First-principles data

β-Si3N4(0001) with 6.0 F and 6.0 NH per nm², one impact of a neutral 25 eV Ar atom, incident along the normal, aimed at a point 0.1 Å from the highest Si atom, on a line that passes 0.93 Å from F 1.1 Å above the top and 0.10 Å from Si 0.1 Å below the top, slab at 0 K
functional: r²SCAN molecular dynamics
remark: one trajectory, not a mean
energy of the most energetic N recoil in the target: 1.18 eV
energy of the most energetic H recoil in the target: 0.33 eV
energy of the most energetic F recoil in the target: 9.37 eV